First-principles data

TiSi2 (001) (Fddd) on top of orthorhombic SiS2 (100)
functional: r²SCAN+rVV10 with HSE06 band edges
remark: this method failed a lab check: a barrier's change between two metals on one substrate
φBn: 1.15 eV
φBp: 2.73 eV

tetragonal LaOF (101)/cubic GeTe (111) interface
functional: r²SCAN+rVV10 with HSE06 band edges
valence band offset Ev(LaOF) − Ev(GeTe): -4.16 eV
conduction band offset Ec(LaOF) − Ec(GeTe): 1.95 eV

SiO2(amorphous)/HfO2(largely crystalline) with a layer of 75% B–25% Tm mixed oxide
functional: DFT-r2SCAN
remark: a learned potential made the glass
ΔVT: -0.228 V
increase in total thickness (Δd): 2.253 Å
formation energy per cation from the crystalline oxide: 0.098 eV

tetragonal GeO2 (100) with a monoclinic ZrO2 (110) overlayer
functional: r²SCAN+rVV10
work per unit area to separate the interface into two free surfaces: 0.95 J/m2
minimum interfacial distance: 1.82 Å
interface dipole potential: -1.88 eV

InAlAs (In content 18.75%)/InGaP (In content 62.5%) on a (110) GaAs substrate
functional: HSE06 + SOC
conduction band offset Ec(In0.625Ga0.375P) − Ec(In0.1875Al0.8125As): -0.082 eV
valence band offset Ev(In0.1875Al0.8125As) − Ev(In0.625Ga0.375P): 0.063 eV
calculated band gap Eg of In0.1875Al0.8125As: 1.779 eV
calculated band gap Eg of In0.625Ga0.375P: 1.761 eV

YF3 (010) (β-YF3 structure)–Pt (001) interface
functional: r²SCAN+rVV10 with HSE06 band edges
φBn: 4.71 eV

antiferroelectric PbZrO3 (001) with a face-centered cubic Al (110) overlayer
functional: r²SCAN+rVV10
minimum interfacial distance: 1.86 Å
interface dipole potential: 1.87 eV

trigonal Rb2PtC2 (10-10)/monoclinic ZrS3 (001) interface
functional: r²SCAN+rVV10 with HSE06 band edges
valence band offset Ev(Rb2PtC2) − Ev(ZrS3): 2.09 eV
conduction band offset Ec(Rb2PtC2) − Ec(ZrS3): 1.61 eV

W/Ge (110) stack
functional: DFT-r2SCAN
interface energy E_int: 1.94 J/m2

monoclinic Bi2O3 (010) with a tetragonal Ba2ZrO4 (110) overlayer
functional: r²SCAN+rVV10
work per unit area to separate the interface into two free surfaces: 0.78 J/m2
minimum interfacial distance: 2.09 Å
interface dipole potential: 0.79 eV

amorphous Sc0.9Zn0.1O1.45 on GaN
functional: r²SCAN with hybrid band edges
remark: a learned potential made the glass; this method failed a lab check: barrier for electrons
conduction band offset (CBO, Sc0.9Zn0.1O1.45 relative to GaN): 1.75 eV

R-3c LaAlO3(0001) on P42/mnm TiO2(101)
functional: r²SCAN+rVV10
work per unit area to separate the interface into two free surfaces: 1.91 J/m2
minimum interfacial distance: 1.88 Å
interface dipole potential: -1.06 eV

L12-ordered CuAu3 (110) on top of cubic YNiBi (110)
functional: r²SCAN+rVV10 with HSE06 band edges
remark: this method failed a lab check: a barrier's change between two metals on one substrate
φBn: 0.21 eV
φBp: 0.01 eV

zircon TbVO4 (110) with a trigonal HfTe2 (0001) overlayer
functional: r²SCAN+rVV10
minimum interfacial distance: 3.02 Å
interface dipole potential: -0.09 eV

Ba0.5Pb0.5Hf0.5Ge0.5O3/SrZrO3 on a (001) SrZrO3 substrate
functional: a dielectric-dependent hybrid + SOC
valence band offset Ev(Ba0.5Pb0.5Hf0.5Ge0.5O3) − Ev(SrZrO3): 0.712 eV
calculated band gap Eg of Ba0.5Pb0.5Hf0.5Ge0.5O3: 4.713 eV
calculated band gap Eg of SrZrO3: 5.925 eV

cubic Cu3NbSe4 (110)/cubic AgSbF6 (110) interface
functional: r²SCAN+rVV10 with HSE06 band edges
valence band offset Ev(Cu3NbSe4) − Ev(AgSbF6): 2.85 eV
conduction band offset Ec(Cu3NbSe4) − Ec(AgSbF6): 1.66 eV

cubic CsF (110) with a hexagonal Pt2Ge (10-10) overlayer
functional: r²SCAN+rVV10
minimum interfacial distance: 1.91 Å
interface dipole potential: 2.52 eV

cubic LuS (100) with a MAX-phase V2GaC (0001) overlayer
functional: r²SCAN+rVV10
work per unit area to separate the interface into two free surfaces: 2.49 J/m2
minimum interfacial distance: 2.44 Å
V_CPD: 2.43 eV

cubic FeCo (110) with a ferroelectric orthorhombic HfO2 (110) overlayer
functional: r²SCAN+rVV10
remark: this method missed its lab check
out-of-plane static dielectric constant of the film: 20.8

TiNi3/Si (111) stack
functional: r²SCAN with HSE06 band edges
remark: this method failed its lab check
φBn: 0.56 eV
φBp: 0.56 eV

tetragonal Ba2SnO4 (001) with a cubic TaC (100) overlayer
functional: r²SCAN+rVV10
remark: this method failed a lab check: work of separation
work per unit area to separate the interface into two free surfaces: 0.80 J/m2

I4/mmm Pt2Si(100) on P4mm PbTiO3(100)
functional: r²SCAN+rVV10 with HSE06 band edges
remark: this method failed a lab check: a barrier's change between two metals on one substrate
φBn: 1.13 eV
φBp: 1.73 eV

rhombohedral GeTe (11-20) with a tetragonal TaMoN (001) overlayer
functional: r²SCAN+rVV10
remark: this method failed a lab check: work of separation
work per unit area to separate the interface into two free surfaces: 1.02 J/m2

Fd-3m Si(100) on R-3 Ba2BiSbO6(01-12)
functional: r²SCAN+rVV10
minimum interfacial distance: 1.65 Å

LaOBr (001) (matlockite structure)–Al3Sc (111) interface
functional: r²SCAN+rVV10
remark: this method failed a lab check: a work of adhesion's change between two substrates
reversible work per unit area to separate the interface into two free surfaces: 0.28 J/m2
min(W_sep, 2γ_metal): 0.28 J/m2
angle of contact: 144 deg

cubic SrF2 (111)/orthorhombic SrCaSi (001) interface
functional: r²SCAN+rVV10 with HSE06 band edges
valence band offset Ev(SrF2) − Ev(SrCaSi): -7.10 eV
conduction band offset Ec(SrF2) − Ec(SrCaSi): 1.13 eV

NbPtSi on β-Ga2O3(001)
functional: r²SCAN with HSE06 band edges
remark: this method failed its lab check
φBn: 0.43 eV
φBp: 3.76 eV

AlAsP (P content 25%)/AlAsP (P content 43.75%) on a (001) AlAs0.75P0.25 substrate
functional: HSE06 + SOC
conduction band offset Ec(AlAs0.5625P0.4375) − Ec(AlAs0.75P0.25): -0.098 eV
valence band offset Ev(AlAs0.75P0.25) − Ev(AlAs0.5625P0.4375): 0.078 eV
calculated band gap Eg of AlAs0.75P0.25: 1.999 eV
calculated band gap Eg of AlAs0.5625P0.4375: 1.979 eV

ZrRu/6H-SiC (000-1) stack
functional: r²SCAN with HSE06 band edges
remark: this method failed its lab check
φBn: 1.42 eV
φBp: 1.48 eV

cubic GaN (100) with a bcc Cr (100) overlayer
functional: r²SCAN+rVV10
minimum interfacial distance: 1.99 Å
interface dipole potential: -3.38 eV

Y3Au2/ZnTe (001) stack
functional: DFT-r2SCAN
interface energy E_int: -0.93 J/m2

VN (100)/1L ZrSe3 contact
functional: r²SCAN+rVV10
remark: the sheet didn't stay whole
unrelaxed work of separation W_sep: 1.297 J/m2
interface distance d: 2.775 Å
WF of the contact: 3.795 eV
vacuum-level shift ΔE_vac upon sheet adsorption: 1.262 eV